Calculated properties

Compound  System  Theory  Remark  Result
bare Ru(0001)  reaction C8H20NSi* → CH2* + C7H18NSi* at a full inhibitor layer of butyl(dimethylamino)dimethylsilane (bound by SiMe2(nBu)(NMe2) → SiC8H20N* + ½ H2; 1.9 per nm²), 1.57 nm² cell  optB88-vdW//r2SCAN+rVV10  r2SCAN+rVV10 missed its lab check on layers' densities and losses  reaction barrier 0.34 eV
hydroxylated rutile SnO2(110), with 4.7 terminal OH and 4.7 bridging OH per nm²  reaction O-H* + RuO4 → O-RuO3(OH)*, 1.29 nm² cell  ωB97M-V//r2SCAN+rVV10  r2SCAN+rVV10 missed its lab check on barriers; its electronic state is in doubt; sensitive to the slab's thickness  ΔE‡ (from the adsorbed state) 1.19 eV; transition-state energy relative to the separated reactants 0.74 eV